Computed values

(001) AuAlS2 surface (#15), 8.8 Å thin film
functional: HSE12s
ionization energy: 6.40 eV

(010) Cd3S2Se surface (#9), 3.6 Å thin film
functional: HSE
ionization energy: 6.28 eV